Simulation summary

Within HSE06, the (100) surface of Pd3AuIn in Cmcm (6.9 Å film) (remark: doubtful: it includes the strain energy of another functional's geometry) is found to have an E_surf of 1.15 J/m².
The (100) surface of ordered Sr0.5Ca0.5CrO4 in I-4m2 (11.1 Å film) was studied in PET-MAD-S 1.6 (machine-learned potential), where its E_surf equals 0.35 J/m².
Within optB88-vdW, the (101) surface of Sn3Sc4Y2O2 in I4/mmm (4.3 Å film) (remark: doubtful: it includes the strain energy of another functional's geometry) is found to have an E_surf of 1.31 J/m².
Within MS-B86bl, the (11-20) surface of ZrNb3CN3 in P3m1 (7.6 Å film) (remark: doubtful: it includes the strain energy of another functional's geometry) is found to have an E_surf of 2.65 J/m².
Within optB86b-vdW, the (100) surface of Pu2Pt2In in P4/mbm (7.6 Å film) (remark: not the ground state; doubtful: it includes the strain energy of another functional's geometry) is found to have an E_surf of 1.60 J/m².
The (110) surface of TaTiMg in P4/nmm (6.9 Å film) was studied in HSE06 (remark: doubtful: it includes the strain energy of another functional's geometry), where its E_surf equals 1.81 J/m².
Within MACE-MPA-0 (machine-learned potential), the (010) surface of Y3CeS6 in P21/m (3.9 Å film) is found to have an E_surf of 0.42 J/m².
The (010) surface of AlAu2Pd3 in Cmmm (18.6 Å film) was studied in LDA (remark: doubtful: it includes the strain energy of another functional's geometry), where its E_surf equals 2.02 J/m².
The (101) surface of ordered Ba2.5Ca0.5Mg2 in P4/mmm (8.4 Å film) was studied in MACE-MPA-0 (machine-learned potential), where its E_surf equals 0.39 J/m².
The (001) surface of ZnRuO4 in P2/c (7.5 Å film) was studied in PBEsol, where its E_surf equals 1.07 J/m².
Within r2SCAN, the (100) surface of CuYAs2 in I4/mmm (9.6 Å film) is found to have an E_surf of 1.24 J/m².
Within HSE06, the (100) surface of SnNi2Zr2 in P42/mnm (14.0 Å film) (remark: doubtful: it includes the strain energy of another functional's geometry) is found to have an E_surf of 2.02 J/m².
The (110) surface of MoRu3Si2 in P4/mmm (8.1 Å film) was studied in MS1 (remark: doubtful: it includes the strain energy of another functional's geometry), where its E_surf equals 2.48 J/m².
The (100) surface of GaNi2La2 in Cmmm (3.9 Å film) was studied in PBEsol, where its E_surf equals 1.12 J/m².
The (010) surface of TiSiO4 in P21/c (8.8 Å film) was studied in optPBE-vdW (remark: doubtful: it includes the strain energy of another functional's geometry), where its E_surf equals 0.93 J/m².
The (010) surface of La2WMoC3 in Cm (5.1 Å film) was studied in HSE06 (remark: doubtful: it includes the strain energy of another functional's geometry), where its E_surf equals 1.61 J/m².
Within r2SCAN+SOC, the (100) surface of La2AgCu in Pmn21 (4.7 Å film) (remark: doubtful: it includes the strain energy of another functional's geometry) is found to have an E_surf of 0.92 J/m².
Within rigid-ion Morse (force field), the (100) surface of perovskite SnCaO3 (11.4 Å film) is found to have an E_surf of 1.85 J/m².
The (10-10) surface of AuPdPt2Mg4 in R-3m (5.2 Å film) was studied in r2SCAN, where its E_surf equals 1.33 J/m².
Within MACE-MPA-0 (machine-learned potential), the (11-20) surface of Co3RhIr2 in P3m1 (6.6 Å film) is found to have an E_surf of 2.38 J/m².
The (10-10) surface of RhKTe2 in P-3m1 (10.6 Å film) was studied in PBEsol, where its E_surf equals 0.48 J/m².
Within r2SCAN, the (110) surface of Al2Ru3Ta in P4/mmm (8.7 Å film) is found to have an E_surf of 2.63 J/m².
Within HSE06, the (001) surface of PbPo in Fm-3m (9.9 Å film) is found to have an E_surf of 0.21 J/m².
The (110) surface of Cu4Au in I4/m (4.1 Å film) was studied in r2SCAN, where its E_surf equals 1.71 J/m². Experimentally, Cu0.8Au0.2 (alloy) has a mean surface energy of 1.16 J/m² (1123 K).